First-principles data

DFT-HSE06 predicts that polar o-ZrO₂ with 9.38% of the cations replaced by Ge (stress-free, one Zr₂₉Ge₃O₆₄ SQS, monodomain, 1 = long axis, 3 = polarization direction with fluorite as the nonpolar reference) (remark: not checked against measurements; the polar phase is strongly distorted) has an elastic stiffness constant C11 of 232 GPa, an elastic stiffness constant C22 of 377 GPa, an elastic stiffness constant C33 of 385 GPa, an elastic stiffness constant C23 of 139 GPa, an elastic stiffness constant C13 of 67 GPa and an elastic stiffness constant C12 of 104 GPa.
r2SCAN+rVV10 gives AlN (wurtzite), Li content 4.17% and V content 4.17% of cation sites (σ = 0, monodomain, single SQS configuration, Al₄₄Li₂V₂N₄₈) (remark: not checked against measurements) an elastic stiffness constant C11 of 377 GPa, an elastic stiffness constant C12 of 136 GPa, an elastic stiffness constant C13 of 107 GPa, an elastic stiffness constant C33 of 340 GPa and an elastic stiffness constant C44 of 114 GPa.
DFT (LDA) predicts that wurtzite Al0.67Sc0.33N with Be on 8.33% of the cation sites and O on 8.33% of the anion sites (stress-free, one quasi-random Al28Sc16Be4N44O4 cell, single domain) (remark: not checked against measurements) has an elastic stiffness constant C11 of 237 GPa, an elastic stiffness constant C12 of 106 GPa, an elastic stiffness constant C13 of 78 GPa, an elastic stiffness constant C33 of 120 GPa and an elastic stiffness constant C44 of 81 GPa.
DFT (LDA) predicts that wurtzite-type ZnO with magnesium substituted on 16.7% of the cation sites ((0001)-oriented film at +3% biaxial strain, single Zn₄₀Mg₈O₄₈ special quasirandom structure, monodomain) (remark: not checked against measurements) has an elastic stiffness constant C11 of 207 GPa, an elastic stiffness constant C12 of 117 GPa, an elastic stiffness constant C13 of 110 GPa, an elastic stiffness constant C33 of 152 GPa and an elastic stiffness constant C44 of 47 GPa.